Simulation summary

| Formula | Space group | System | Functional | ΔE relative to the P1 configuration [meV atom⁻¹] |
|---|---|---|---|---|
| Au2N4TeSe | P-1, no. 2 | P-1 configuration, 67% heteroatomic pairs | HSE06+D3 | -3.114 |
| Cd2SnSe3S | Cm | Cm order with 67% unlike pairs | GGA-PBEsol | 8.115 |